Compound, Space group, Case, Functional, Remark, Step formation energy per period [meV], Step formation energy per length [meV/Å]
Co, Fm-3m, "open step along [11-2] on the (111) surface, unreconstructed, one layer high, from the vicinal (354) surface with terraces 9.8 Å wide", GGA-PBEsol, the same calculation in r2SCAN+rVV10 missed its lab check, 956, 225.4